Cu₂AgAsS₄ (Pmn2₁) by HSE06+D3 => formation energy -0.2 eV/atom
Pt3AuSb8 (R-3) by r2SCAN+rVV10 => formation energy -0.4 eV/atom
LaNi$_{2}$Si$_{2}$ (No. 139) by r²SCAN => formation energy -0.8 eV/atom
F$_{2}$O$_{4}$PbS (No. 14) by r2SCAN+rVV10 => formation energy -1.5 eV/atom